DFT results

crystal, space group, functional, average electron effective mass [m_e]
GdMnCl6, C2, r2SCAN+U+rVV10, 3.20
TlFe(SeO4)2, R-3, r2SCAN+U, 13.00
Tl2Te3O7, P-1, DFT (r2SCAN), 0.86
RbHoSe4, P4/nbm, r2SCAN+rVV10, 0.50
In8Te12S3, C2/c, r2SCAN+rVV10, 0.46
Mg9V10O24, P-1, r2SCAN+U, 5.60
Na2BiInBr6, R3, r2SCAN+rVV10, 1.50
Ti2SnO6, P-31m, DFT (r2SCAN), 0.91
CuNiV4O12, C2, r2SCAN+U, 8.60
CsSO3Cl, P21/c, DFT (r2SCAN), 3.10
Rb2Mg(SeO4)2·6H2O, P21/c, DFT (r2SCAN), 0.63
C21H13BF2N2S, P-1, r2SCAN+rVV10, 4.40
Na3NdHo2Se6, C2/m, r2SCAN+rVV10, 0.50
Tl3PO4, P63, DFT (r2SCAN), 0.61
Ca2GeS4, P21, DFT (r2SCAN), 0.97
RbSrAsS4, P21/m, r2SCAN+rVV10, 0.91
Cs6O2Te, P31m, r2SCAN+rVV10, 0.37
MnNbO3, P-1, r2SCAN+U, 2.20
NaFeTi3O8, Cm, r2SCAN+U, 9.70
C10H11N3O5, P-1, r2SCAN+rVV10, 31.00
LiY2MnS5, Cmc21, DFT (r2SCAN), 0.75
Sr5Ag2O8, I4/mmm, DFT (r2SCAN), 0.62
Na4Au2AsP, Amm2, DFT (r2SCAN), 0.19
Cs2TaAt6, I4/mmm, r2SCAN+rVV10, 1.40
Ba3FeSbO7, I4mm, r2SCAN+U, 0.75
ZnHfN2, R-3m, DFT (r2SCAN), 0.60
MgMo2O4, Fd-3m, r2SCAN+U, 0.56
PbAtBr2, C2/m, r2SCAN+rVV10, 2.70
YAlTeO6, P-31c, DFT (r2SCAN), 0.62
Tl3Y2ScS6, C2/m, r2SCAN+rVV10, 0.95
BiSc2TaO8, Cmmm, DFT (r2SCAN), 0.45
C15H12Br2O, Cc, r2SCAN+rVV10, 3.90